{"compound": "ZnAlSbTe", "space_group": "Pca2_1", "method": "r2SCAN+rVV10", "magnetic moment [μB/atom]": 0.00}
{"compound": "Zn2Sn3Ta2O13", "space_group": "P-1", "system": "(01-2) surface", "method": "r2SCAN", "surface energy σ [J m-2]": 1.40}